Simulation summary

Task: estimate the r2SCAN + harmonic transition-state theory result for an O vacancy close to the o-Hf0.5Zr0.5O2(100)/a-Al2O3 heterointerface (2.3 Å into the amorphous Al2O3 from interface 1, total charge +1, reaction: H in the O vacancy → the vacancy + H on a nearby anion) (remark: one path at one site in one model; the products have a lower arrangement; only H's modes are counted; no tunnelling; not checked against measurements).
Answer: deuterium kinetic isotope effect (k_H/k_D) for the backward reaction at 125 °C 4.2 and deuterium kinetic isotope effect (k_H/k_D) for the backward reaction at 400 °C 2.4

Q: What does r2SCAN + harmonic transition-state theory give for an O vacancy near the interface of HfO2/SiO2 on Si(110) (2.0 Å into the amorphous SiO2 from interface 3, the second interface of SiO2 with HfO2, total charge +1, reaction: H in the O vacancy → the vacancy + H on a nearby anion) (remark: one path at one site in one model; the products have a lower arrangement; only H's modes are counted, with one too many at the saddle; no tunnelling; not checked against measurements)?
A: The deuterium kinetic isotope effect (k_H/k_D) for the backward reaction at 125 °C is 2.3 and the deuterium kinetic isotope effect (k_H/k_D) for the backward reaction at 400 °C is 1.6.

Task: estimate the r2SCAN+rVV10 + harmonic transition-state theory result for an O vacancy near the interface of amorphous Al2O3 on monolayer MoS2 (1.5 Å into the amorphous Al2O3 from interface 1, total charge +2, reaction: H in the O vacancy + H on a nearby anion → the vacancy + H2) (remark: one path at one site in one model; may include a change elsewhere in the stack; the products have a lower arrangement; only H's modes are counted; no tunnelling; not checked against measurements).
Answer: deuterium kinetic isotope effect (k_H/k_D) for the backward reaction at 125 °C 1.9 and deuterium kinetic isotope effect (k_H/k_D) for the backward reaction at 400 °C 1.9